First-principles data

When an N atom (in C6H18N3Si; bonded to 2 C and Si; N-C 1.44 to 1.45 Å, N-Si 1.74 Å) of reacted SiH(NMe2)3 (split into C6H18N3Si (on Ru) and H (on Ru)) on bare, unpassivated (110) RuAl (1.00 nm⁻² coverage) is calculated with r²SCAN ΔSCF on r²SCAN+rVV10 geometries (remark: its lab check passed, but had no case like this; other products may be lower), the N 1s binding energy (referenced to the Fermi level, calibrated to one measured line) is 398.15 eV.

When a La-on-Si substitution in 3C-SiC (charge 0, 1 unpaired e⁻, defect conc. 1E20/cm³) is calculated with PBEsol (partly with r²SCAN force constants) + T-matrix and Boltzmann transport (remark: the same calculation in r2SCAN missed its lab check; leaves out scattering by the defect's spin or reorientation; may not be converged in the phonon mesh; from a small supercell, whose images affect the defect strongly; sensitive to a small gap between the defect's levels), the lattice thermal conductivity at 300 K with defect scattering from the mass difference only is 183 W m⁻¹ K⁻¹ and the κ_lat at 300 K with the defect modeled as a pure force-constant perturbation is 158 W m⁻¹ K⁻¹.

When the recoil ejection of NH from the surface of β-Si3N4(0001) with 6.0 F and 6.0 NH per nm² (kick 50° from the outward normal at a random open azimuth to the group NH as a whole, which has 2 N-Si bonds to the surface and whose N lies 1.32 Å below the highest atom, 1.50 nm² cell at 0 K) is calculated with r2SCAN (remark: not checked against measurements), the frozen-fragment dissociation energy for loss of neutral NH is 7.62 eV.

We ran HSE06 on an O vacancy next to interstitial H in monoclinic ZrO2 in P21/c (charge -2, spin 1/2, on the O site with 4 Zr at a mean 2.21 Å, about C1 symmetry, nucleus: O with 3 Zr at 2.05 to 2.15 Å, 5.19 Å from the atom with the most spin) and found that its ¹⁷O principal hyperfine coupling constant (smallest in magnitude) is -6.93 MHz, its principal component of A(¹⁷O) with the second-largest magnitude is -7.09 MHz, its largest-magnitude principal value of the ¹⁷O hyperfine tensor is -10.0 MHz and its core spin-polarisation contribution to A_iso(¹⁷O) is 0.44 MHz.

When the reaction InCH3(g) → InCH3* (adsorption of a growth species) on clean Si(001)-2×1, with its top layer of Ge (lateral cell size 2.36 nm²) is calculated with rev-vdW-DF2//r²SCAN+rVV10 (remark: not checked against measurements), the adsorption energy (negative if bound) is -1.82 eV.

When Si nitride Si-N bond cleavage by F⁻ (Si(NH2)F2-NH2 cluster, water as solvent) (3 extra explicit H2O, [etchant] = 1 M, associative pathway) is calculated with ωB97M-V/SMD//B3LYP-D4 (remark: this method missed its lab check), the free energy ΔG at 25 °C of transition state 4 (formation of the Si-F bond) relative to the free reactants is 26.6 kJ mol⁻¹, the Gibbs free energy change from the separated reactants to the fourth intermediate (an adduct) at 25 °C is -13.5 kJ mol⁻¹, the free energy of the fifth transition state (hydrogen transfer) with respect to the isolated reactants at 25 °C is -10.2 kJ mol⁻¹, the relative free energy ΔG of the adduct IM5 at 25 °C (separated reactants taken as zero) is -15.3 kJ mol⁻¹, the Gibbs energy of the sixth transition state relative to the separated reactants (H transfer, 25 °C) is -1.3 kJ/mol and the ΔG(INT6) vs. separated reactants (adduct, 25 °C) is -3.5 kJ mol⁻¹.

When Co at the coincidence-site-lattice (CSL) interface of Cu(111) and trigonal Ta2N(0001) with Ta termination (ground-state solute site, one solute per 0.72 nm² of interface, lattice-matched at 13:9 surface cells with a 13.9° twist, Ta2N strained by -1.2% and -1.2%) is calculated with r2SCAN (remark: an idealized interface, with no sites tried inside the Ta2N), the shortest Co–Cu interatomic distance involving the solute is 2.39 Å, the shortest Co–Ta interatomic distance involving the solute is 2.59 Å, the Co solute charge from Bader analysis is -0.12 e, the Hirshfeld-partitioned magnetic moment of solute Co is 1.73 μB and the Voronoi atomic volume of segregated Co is 12.5 Å3.

When diffusion of Ti-site Nb via Ti vacancies in rock salt TiN in Fm-3m (path: the lowest for long-range travel) is calculated with r2SCAN (remark: not checked against measurements), the E_mig is 4.64 eV, the migration volume ΔVm = ∂Em/∂P is 6.1 Å3, the strain derivative of the migration barrier for biaxial strain in the (001) plane (tensile positive), minimum over orientations is -357 meV/%, the strain derivative of the migration barrier for biaxial strain in the (001) plane (tensile positive), maximum over orientations is -84 meV/%, the lower limit over orientations of the slope of hopping barrier versus tensile strain, uniaxial loading along [100] is -146 meV/% and the max. dE_m/dε over orientations (uniaxial stress ∥ [100], tensile ε > 0) is 77 meV/%.

We ran ωB97X-D3(BJ) on the gas-phase formation of Rh(CH2CHCH2)2(SiH3) and SiH3CH2CHCH2 from Rh(CH2CHCH2)3 and Si2H6 by silylation and found that its entropy change of the reaction at 298 K and 1 bar is 31.1 J/(mol K) and its change in zero-point energy on reaction is 0.9 kJ mol⁻¹.

When the gas-phase dissociation TeEtCl → TeCl + C2H5 is calculated with r²SCAN-D4//ωB97X-D3(BJ) (remark: not checked against measurements), the D_0 is 1.97 eV.

We ran RPBE//rev-vdW-DF2 on Cl atom transfer from adsorbed Al(CH3)2ClI to the Al-terminated Al3Ti(110) surface, leaving Al(CH3)2I* (remark: a lower path, on which other bonds change too, may exist) and found that its forward barrier Ea,fwd, referenced to the adsorbed reactant is 0.74 eV.

When wurtzite Al0.67Sc0.33N alloyed with Ga at 8.33% of the cation sites ((0001) film, +2% biaxial strain, Al28Sc16Ga4N48 SQS cell, homogeneous polarization switching via the h-BN-like structure) is calculated with r2SCAN (remark: the same calculation in r2SCAN+rVV10 missed its lab check; real films switch at far lower fields), the Ec,int from the path's maximum slope, forward direction is 15.7 MV/cm and the backward intrinsic coercive field (maximum-slope estimate from the switching path) is 15.7 MV/cm.